Simulation summary

| Formula | Space group | Case | Theory | Calculated lowest direct bandgap [eV] |
|---|---|---|---|---|
| InAl4NAs4 | R3m | - | DFT-HSE06 | 0.498 |
| Al2B3P4As | R3m, no. 160 | - | DFT-HSE06 | 2.214 |
| RbYS2 | R-3m | - | DFT-HSE06 | 3.989 |
| ordered K0.5Na0.5TlI2 | P2/m, no. 10 | +1.5% uniaxial strain parallel to [100] | DFT-HSE06 | 3.548 |
| ordered Cd0.6Zn0.4Se0.2S0.2Te0.6 | Cm, no. 8 | - | optB88-vdW | 0.560 |
| BaCuO4 | P-1, no. 2 | - | DFT-HSE06 | 2.377 |
| ordered Sr0.5Ca0.5LiP | P-3m1, no. 164 | - | DFT-r2SCAN | 1.854 |
| ordered PbS0.5Se0.25Te0.25 | I-4m2, no. 119 | - | MS-B86bl | 0.292 |